Sb6S4Te5 [C2/m, no. 12], sheet, layer count 2 | HSE06+D3 | computed E_g (direct) 0.926 eV
Hf3Ti4C7 [R-3m, no. 166], tantalum incorporated on the hafnium sublattice (site 2 of 2), dopant: Ta, 16.7% | r²SCAN | electronic density of states near the Fermi level (within about 0.4 eV) 0.165 states/eV per atom
Co2B [I4/mcm, no. 140], phosphorus incorporated on the boron sublattice, on 1 of 8 sublattice sites | r²SCAN | electronic density of states near the Fermi level (within about 0.4 eV) 0.699 states/eV per atom | spin polarisation in the vicinity of the Fermi level -64.73 % | net μ_spin per cell 20.55 Bohr magnetons | maximum local spin moment 1.468 Bohr magnetons
SrCa2Zn5Ga4 [C2] | WC | electronic density of states near the Fermi level (within about 0.4 eV) 0.367 states/eV per atom
Ta2WMn, (100) film, slab thickness ca. 9 Å, Miller indices {110} in the underlying cubic lattice, Re substitution at the outermost Mn positions | HSE12s+SOC | electronic density of states near the Fermi level (within about 0.2 eV) 0.534 states/eV per atom
(11-20)-oriented PbSe surface [P63/mmc, no. 194], 8.4 Å slab | SCAN | valence band maximum below the vacuum level 4.7 eV
KH4MnO2Cl3 [P-1, no. 2], neutral oxygen interstitial, supercell of 44 atoms | LDA | computed maximum gap around the Fermi energy 1.823 eV | computed energy gap between occupied and unoccupied states 1.823 eV
1T-ZrTe2, strontium incorporated on the zirconium sublattice, on 1 of 9 sublattice sites | r2SCAN+rVV10 (remark: doubtful) | electronic density of states near the Fermi level (within about 0.4 eV) 0.272 states/eV per atom